Simulation summary

With hybrid DFT (HSE06), we obtain for a neutral tellurium-on-cadmium antisite (site 2 of 3) in PbCdSeTe in P1 (36-atom cell) a theoretical max. energy gap near E_F of 0.758 eV and a theoretical highest occupied to lowest unoccupied eigenvalue gap of 0.758 eV.
Calculations on neutral interstitial boron in CrNi3S4 in P-43m (32-atom cell) with DFT-PBEsol yield a DOS within ~0.4 eV of E_F of 0.644 states/eV per atom, a cell spin magnetic moment of 0.000 μ_B and a highest spin magnetic moment among all atomic sites of 0.000 μ_B.
Calculations on a (010)-oriented Ti5Nb surface in Amm2 (4.9 Å film) with r²SCAN+D3(BJ)-ATM yield a work function φ of 3.41 eV.
With DFT (r2SCAN), we obtain for Hf2TiNi in P4/mmm a DOS within ~0.4 eV of E_F of 1.058 states/eV per atom.
With rVV10, we obtain for a 2D sheet of NiTa2Se6 in C2/m (1 layer) a formation energy per atom of -0.50 eV atom⁻¹.
Calculations on Ti2Au2AlIn in Amm2 with DFT (r2SCAN) yield a mass per unit volume of 10.06 g/cm3, a mean nearest-neighbor separation of 2.682 Å, an average nearest-neighbor distance around Al (CN = 11) of 2.868 Å and an average nearest-neighbor distance around In (CN = 11) of 2.897 Å.
Calculations on a neutral oxygen vacancy (site 1 of 4) in LaTi2AlO6 in Pmc21 (40-atom cell) with DFT-PBEsol yield a DOS within ~0.4 eV of E_F of 0.494 states/eV per atom.
Calculations on AuCuF6 in P21/c with DFT (r2SCAN) (remark: without LO-TO splitting) yield a top zone-centre optical mode of 559 cm-1.
Calculations on ZrInAl2 in I-4m2 with DFT (r2SCAN) yield a DOS within ~0.4 eV of E_F of 0.332 states/eV per atom.
Calculations on Pd5AgZn4 in P4/mmm with r²SCAN+rVV10 yield a theoretical bandgap energy of 0.00 eV.
With hybrid DFT (HSE06), we obtain for Nb8Rh in I4/mmm a DOS within ~0.4 eV of E_F of 0.723 states/eV per atom.
Calculations on lutetium substituting for tungsten in D019 WIr3 in P63/mmc (1 in 6) with r²SCAN+SOC (remark: doubtful: it includes the strain energy of another functional's geometry) yield a ΔE_sub of -1.42 eV.
Calculations on Ti7WSn2C4P2 in Cm (close pair) with hybrid DFT (HSE06) yield a DOS within ~0.4 eV of E_F of 0.300 states/eV per atom.
With hybrid DFT (HSE06), we obtain for a neutral Au-on-In antisite (next to 3 Ag, 5 Au and 2 In) in Au3Ag2In3 in C2/m (24-atom cell, from the pure elements) (remark: doubtful: it includes the strain energy of another functional's geometry) an E_f of 0.33 eV.
Calculations on a neutral boron-on-phosphorus antisite (site 3 of 6) in Ga2B2P3Sb in P1 (32-atom cell) with hybrid DFT (HSE06) yield a theoretical highest occupied to lowest unoccupied eigenvalue gap of 0.000 eV.
Calculations on Sc4InBiN2 in P-6m2 with DFT (LDA) yield a DOS within ~0.2 eV of E_F of 0.503 states/eV per atom.
With DFT (r2SCAN), we obtain for Co13Ni3 in Amm2 a DOS within ~0.4 eV of E_F of 0.787 states/eV per atom, an electron spin polarization in an energy window around E_F of -66.99 % and a highest spin magnetic moment among all atomic sites of 1.903 μ_B.
With DFT-PBEsol, we obtain for a (010)-oriented beta-NaFeO2-type cadmium germanium nitride surface (13.7 Å film) an ionisation energy of 5.87 eV.
Calculations on a (100)-oriented CaRhSb2 surface in P4/nmm (10.8 Å film) with hybrid DFT (HSE06) (remark: doubtful: it includes the strain energy of another functional's geometry) yield a surface formation energy of 0.70 J m⁻².
Calculations on the (100) surface of Au3Sn2Sb in C2/c (10.2 Å film) with r²SCAN+D3(BJ)-ATM (remark: doubtful: it includes the strain energy of another functional's geometry) yield a surface formation energy of 0.56 J m⁻².
Calculations on the (010) surface of Rb2HOBr in P21/m (11.0 Å film) with r²SCAN+rVV10 yield a theoretical bandgap energy of 3.55 eV.
With GAM, we obtain for a (100)-oriented RbAu2AsS4 surface in I222 (9.3 Å film) a conduction band minimum below the vacuum level of 3.85 eV.
Calculations on Cd3Zn2HgO6 in C2/m with DFT (r2SCAN) yield a mean atomic volume of 12.3 Å3/atom.
With HISS, we obtain for the (10-10) surface of BaRuV2O8 in P-3m1 (4.8 Å film) (remark: doubtful: this k-mesh is coarse for a metal) an ionisation energy of 6.91 eV.